{"compound": "CdP2SnS6", "space_group": "R-3", "system": "sheet, 1 layer", "method": "PBE+D2", "E_vac − E_CBM [eV]": 3.79}